Calculated properties

We ran r2SCAN+rVV10//rev-vdW-DF2 on the H-elimination step Mo((CH3)3CN)2(N(CH3)2)2* → Mo((CH3)3CN)2(CH3NCH2)(N(CH3)2)* + H* on an Mo(110) surface carrying 14.3 Al atoms nm⁻² (1.75 nm² surface supercell) (remark: the same calculation in rev-vdW-DF2 missed its lab check on clean surfaces' barriers) and found that its forward activation barrier from the adsorbed reactant is 1.11 eV, its apparent activation energy relative to the gas-phase reactant is -1.45 eV and its difference in gas-referenced transition-state energy between the covered and clean surfaces (covered − clean) is 3.38 eV.
We ran HSE06 on interstitial Cu inside the layer in free-standing monolayer 2H-MoSe2 (remark: the same atoms are lower as another defect; the spin is unsure; such sites, shapes and spins missed their lab check) and found that its total spin magnetisation (q = +1) is 2 Bohr magnetons.
When the C–C complex (C_Al–C_O) in α-Al2O3 (#167) (charge 0, C1 symmetry, local vibrational mode: the 2nd highest of 3) is calculated with r2SCAN, the fractional contribution to the mode's kinetic energy from the defect's other carbon atom is 0.66, the fraction of the mode's kinetic energy on one O atom 1.37 Å from the defect C atom is 0.17, the fraction of the mode's kinetic energy on one O atom 1.38 Å from the defect C atom is 0.08 and the angle between the c axis and the displacement of the other of the two C atoms in the defect is 89 deg.
We ran r2SCAN molecular dynamics on the recoil ejection of GaF from the surface of clean amorphous InGaZnO4 after replacing O with 2 F at 0.9 nm⁻² (kick along the outward normal to the group GaF as a whole with ligands that it shared with its neighbours, which has 3 Ga-O, 1 Ga-F and 1 F-In bonds to the surface and whose Ga lies 1.48 Å below the highest atom, 1.16 nm² cell at 0 K, one trajectory after a recoil of 17.18 eV) (remark: a learned potential made the glass) and found that its ΔPE at 8.75 fs is 1.31 eV, its ΔPE at 18.06 fs is 2.75 eV, its ΔPE at 27.95 fs is 4.49 eV, its ΔPE at 39.19 fs is 6.42 eV, its ΔPE at 51 fs is 8.18 eV and its ΔPE at 65.31 fs is 9.69 eV.
We ran ωB97M-V/SMD//B3LYP-D4 on aqueous-phase scission of the silicon–nitrogen bond in SiF3-NHSi(CH3)3 (a molecular model for SiCN) by the F⁻ ion (3 extra explicit H2O, [etchant] = 1 M, associative pathway) (remark: this method missed its lab check) and found that its electronic energy of the pre-reaction complex with respect to the separated reactants is -37.7 kJ/mol, its ΔE_elec of TS1 (Si-F formation) vs. separated reactants is -31.7 kJ/mol, its E_el(INT1, adduct) − E_el(separated reactants) is -93.3 kJ/mol, its electronic energy of the second transition state (formation of the Si–O bond) with respect to the isolated reactants is -58.3 kJ/mol, its electronic energy ΔE of intermediate 2 (adduct) referenced to the free reactants is -66.0 kJ/mol and its ΔE(TS3) vs. separated reactants (2 H transfers) is -50.7 kJ/mol.
When Si–O bond cleavage in SiF3-OSi(OH)3 (a cluster model of SiO2) by HF in aqueous solution (no further explicit waters, etchant at 1 mol/L, associative path) is calculated with ωB97M-V/SMD//B3LYP-D4 (remark: this method missed its lab check; the change with temperature is unreliable), the ΔG‡(80 °C, largest rise from reactants or any earlier minimum) is 108.0 kJ/mol and the log10(k_Eyring/s⁻¹) per bond at 80 °C with 1 mol/L etchant is -3.1.
We ran LAK on r2SCAN geometries on an O atom (bonded to 4 In; 3.62 Å from the defect) at an O vacancy holding two H (charge +2; as one H on metal and a hydroxyl; the missing O was bonded to 1 In and 2 Zn; nearest metals Zn at 1.7 Å, In at 2.1 Å, Zn at 2.5 Å, In at 3.4 Å and In at 3.5 Å) in amorphous In-Zn mixed oxide with a molar In-to-Zn ratio of 2:1 (remark: such values missed their lab check; a learned potential made the glass) and found that its ¹⁷O QCC (C_Q) is 2.12 MHz.
We ran DLPNO-CCSD(T)/CBS//B3LYP-D4 plus ωB97M-V/SMD solvation on Si–O bond cleavage in Si(OH)3-OSi(OH)3 (a cluster model of SiO2) by HF in aqueous solution (1 extra explicit H2O, 1 M etchant, associative mechanism) (remark: this method missed its lab check) and found that its Gibbs energy of the third reaction intermediate (adduct) minus the summed Gibbs energies of the individual reactants at 25 °C is 39.2 kJ/mol and its product-complex free energy at 25 °C, referenced to the free reactants is 7.6 kJ/mol.